DFT results

crystal, space group, case, method, result, measured
HfSnSe2Te2, P3m1, -, optB88-vdW, density of states within about 0.2 eV of the Fermi energy 0.226 states/eV per atom, -
Ca2Rh3As, "R-3m, No. 166", -, TPSS, density of states within about 0.2 eV of the Fermi energy 0.524 states/eV per atom, -
Ag5AuIn2, I4/mmm, -, r2SCAN, density of states within about 0.2 eV of the Fermi energy 0.294 states/eV per atom, -
gold difluoride, "Cmce, No. 64", uniaxial [001] strain of +2%, rVV10, density of states within about 0.2 eV of the Fermi energy 0.528 states/eV per atom; strain energy 0.393 meV per atom; σ_uniaxial (tensile > 0) 0.425 GPa, -
Sc3Te2Se, P-3m1, -4.5% uniaxial strain along [0001], r2SCAN, density of states within about 0.2 eV of the Fermi energy 0.694 states/eV per atom; strain energy 9.674 meV per atom; σ_uniaxial (tensile > 0) -2.935 GPa, -
L12 MnNi3, Pm-3m, -0.8% biaxial strain in the (001) plane, rSCAN, density of states within about 0.2 eV of the Fermi energy 0.497 states/eV per atom; average Fermi velocity 4.575 10⁵ m/s; spin polarisation near the Fermi level -26.41 %; maximum atom-resolved spin moment 3.601 μ_B, "unstrained MnNi3 (Pm-3m): ordered moment = 3.15 μB (for Mn, atomically ordered alloy, approximate value)"
Pd2AuIn2, P3m1, -, LDA, density of states within about 0.2 eV of the Fermi energy 0.397 states/eV per atom, -
TiRuCuSn, "I-4m2, No. 119", -, OFR2, density of states within about 0.2 eV of the Fermi energy 0.973 states/eV per atom; average Fermi velocity 1.854 10⁵ m/s, -
HfZr2Ru3, P4/mmm, -, r2SCAN+rVV10, density of states within about 0.2 eV of the Fermi energy 0.233 states/eV per atom, -
MoZrTa2Si2, Fmm2, -, r2SCAN, density of states within about 0.2 eV of the Fermi energy 0.583 states/eV per atom; Drude plasma energy ħω_p averaged over directions 2.978 eV; ⟨ρλ⟩ (orientational average) 20.09 10⁻¹⁶ Ω m², -
Cu6In2N, "Fm-3m, No. 225", with the lattice vectors of Ni6In2N, r2SCAN, density of states within about 0.2 eV of the Fermi energy 0.459 states/eV per atom, -
ZrPdNiAl, "F-43m, No. 216", -, HSE06, density of states within about 0.2 eV of the Fermi energy 0.584 states/eV per atom; average Fermi velocity 4.469 10⁵ m/s, -
ScTiCu4Al2, P4/mmm, -, HSE06, density of states within about 0.2 eV of the Fermi energy 0.223 states/eV per atom, -
TaFe2Rh, "I4/mmm, No. 139", with the lattice vectors of CrFe2Rh, PBEsol, density of states within about 0.2 eV of the Fermi energy 1.076 states/eV per atom; average Fermi velocity 3.091 10⁵ m/s; spin polarisation near the Fermi level -17.00 %; maximum atom-resolved spin moment 0.752 μ_B, -
AuInTe4, C2/m, +1.5% biaxial strain in the (001) plane, r2SCAN, density of states within about 0.2 eV of the Fermi energy 0.293 states/eV per atom; strain energy 1.925 meV per atom; half-trace of the in-plane stress tensor (compression negative) 0.720 GPa, -
NbNi3, "Pmmn, No. 59", (010) plane strained biaxially by -1.6%, LDA (VWN), density of states within about 0.2 eV of the Fermi energy 0.659 states/eV per atom, -